In3TeSeS (No. 8), two-dimensional (2D) nanosheet, 2-layer slab
functional: PET-MAD-S 1.6+D3(BJ) (machine-learned potential)
cleaving energy: 0.29 J/m²